DFT results

Cu4SnP10 [R3m, no. 160] by r²SCAN → crystallographic density Dx 4.18 g/cc, energy above the lowest-energy combination of other phases -24 meV per atom, cohesion energy 3.69 eV per atom
KIO3 [P1] by G0W0 with spin-orbit coupling → calculated band-gap energy 5.34 eV [experimental value: optical gap 4.02 eV (single crystal, 298 K, optical absorption edge)]